First-principles data

## Cu diffusion along the Σ5 (210)[001] symmetric tilt grain boundary in fcc Rh
r2SCAN results
remark: this method missed its lab check
segregation energy from the energetically most favorable site in bulk rhodium (negative if exothermic): -0.20 eV